First-principles data

With DFT-r2SCAN, we obtain for tetragonal Cs₂NiO₂ (I4/mmm, No. 139) a computed smallest direct gap of 2.22 eV.
Calculations on tetragonal LaScSi (I4/mmm, No. 139) with DFT-PBE yield an E_f of -0.62 eV per atom.
Calculations on cubic CdHTi₃ (Pm3̄m, No. 221) with DFT-r2SCAN yield a magnetic moment of 0.00 μ_B/atom.
Calculations on orthorhombic AlGaGd (Imm2, No. 44) with DFT-r2SCAN yield a magnetic moment of 2.59 μ_B/atom.
With HSE06+D3, we obtain for monoclinic (C₂H₈N)₂(Br₂)Br₂ (C2/m, No. 12) a computed smallest direct gap of 3.35 eV and a ρ_calc of 2.21 g/cc.
Calculations on monoclinic Ag₂F₆Mg (P2₁/c, No. 14) with DFT-r2SCAN yield a maximum magnetic moment on an individual atom of 0.56 Bohr magnetons, a μ_0M_s of 0.00 T and a FM stabilisation energy against the most favourable competing order of -18.1 meV per magnetic atom.
Calculations on tetragonal Pd₂PtY (P4/mmm, No. 123) with DFT-r2SCAN yield a −ΔE_rxn for N₂ uptake of 0.76 eV per molecule and a first-step gravimetric N₂ capacity of 1.6 %.
Calculations on monoclinic Bi₂FeNiO₆ (Pc, No. 7) with r²SCAN+U yield a magnetic moment of 0.00 μ_B/atom.